ScFe2Al10 (Cmcm, No. 63) by r2SCAN -> CIE L* 81, a* 0.00, b* 0.00, C* value in CIELAB color space 0.00
HgIn (R-3m, No. 166) by r2SCAN -> CIE L* 88, a* 3, b* -5, C* value in CIELAB color space 6
CaIr2In3 (Cmcm, No. 63) by r2SCAN -> CIE L* 75, a* 2, b* 9, C* value in CIELAB color space 9
CuGeSe3 (P21/m) by r²SCAN+rVV10 -> CIE L* 61, a* 2, b* 5, C* value in CIELAB color space 5
Ca7Ag3N2 (Cmmm, No. 65) by r2SCAN -> CIE L* 63, a* -5, b* -7, C* value in CIELAB color space 8
Au4InGe (C2/m, No. 12) by r2SCAN -> CIE L* 86, a* 1, b* 2, C* value in CIELAB color space 2
La2YSn (P4/mmm, No. 123) by r2SCAN -> CIE L* 81, a* -3, b* 12, C* value in CIELAB color space 12
CoNiZn2 (Cmmm, No. 65) by r2SCAN -> CIE L* 81, a* 0.00, b* 5, C* value in CIELAB color space 5
Sc4IrZn (F-43m, No. 216) by r2SCAN -> CIE L* 82, a* -6, b* 5, C* value in CIELAB color space 7
V4RuIr5 (P4/mmm) by r2SCAN -> CIE L* 83, a* 1, b* -3, C* value in CIELAB color space 3
BaAg6Zn6 (Immm) by r2SCAN -> CIE L* 89, a* 0.00, b* 5, C* value in CIELAB color space 5
KNpS3 (Pm-3m, No. 221) by r²SCAN+rVV10 -> CIE L* 56, a* 5, b* -4, C* value in CIELAB color space 6
Sc2Ni2Ge (C2/c, No. 15) by r2SCAN -> CIE L* 76, a* 2, b* 1, C* value in CIELAB color space 3
Ni3P (Cmcm, No. 63) by r2SCAN -> CIE L* 77, a* 3, b* 6, C* value in CIELAB color space 7
MnNi3Zn2 (P4/mmm, No. 123) by r2SCAN -> CIE L* 78, a* 2, b* 8, C* value in CIELAB color space 8
PdAuAl (P-62m, No. 189) by r2SCAN -> CIE L* 83, a* 0.00, b* 0.00, C* value in CIELAB color space 1
CaY2GaN (P4/mmm, No. 123) by r2SCAN -> CIE L* 73, a* -3, b* -1, C* value in CIELAB color space 3
Ho2Fe2O7 (Fd-3m, No. 227) by r²SCAN+U -> CIE L* 47, a* 3, b* -17, C* value in CIELAB color space 18
CaIrP (Pmc2_1, No. 26) by r2SCAN -> CIE L* 69, a* 1, b* -8, C* value in CIELAB color space 8
Cu3Co3Te8 (R-3m, No. 166) by r2SCAN -> CIE L* 75, a* -3, b* 6, C* value in CIELAB color space 7
Cu2PdSi (Cmcm) by r2SCAN -> CIE L* 82, a* 1, b* 8, C* value in CIELAB color space 8
Ca3LaIn4 (P4/mmm, No. 123) by r2SCAN -> CIE L* 83, a* 1, b* 3, C* value in CIELAB color space 4
SrCoZnP (P4/nmm, No. 129) by r²SCAN+rVV10 -> CIE L* 78, a* 5, b* 4, C* value in CIELAB color space 7
V5MnRu4 (P4/mmm, No. 123) by r2SCAN -> CIE L* 80, a* 2, b* -2, C* value in CIELAB color space 3
Ag2Au4Sb (I4/mmm) by r2SCAN -> CIE L* 86, a* -4, b* 4, C* value in CIELAB color space 5
Y2MgAu3Ga4 (P-4m2, No. 115) by r2SCAN -> CIE L* 77, a* 0.00, b* 3, C* value in CIELAB color space 3
Y3Zn2Ga7 (Cmmm, No. 65) by r2SCAN -> CIE L* 81, a* 0.00, b* 1, C* value in CIELAB color space 1
Mg3Rh2Cu3 (Pmmm, No. 47) by r2SCAN -> CIE L* 80, a* 2, b* 3, C* value in CIELAB color space 4
Pd5PtBi2 (Pbam, No. 55) by r2SCAN -> CIE L* 85, a* 0.00, b* 3, C* value in CIELAB color space 3
Ni6RhPt (P4/mmm, No. 123) by r2SCAN -> CIE L* 87, a* -1, b* 0.00, C* value in CIELAB color space 1
ordered Ba0.25Sr0.25Ca0.5Au (R-3m, No. 166) by r2SCAN -> CIE L* 74, a* 12, b* 21, C* value in CIELAB color space 24
Nb3Mo4 (R-3, No. 148) by r2SCAN -> CIE L* 80, a* 1, b* -1, C* value in CIELAB color space 2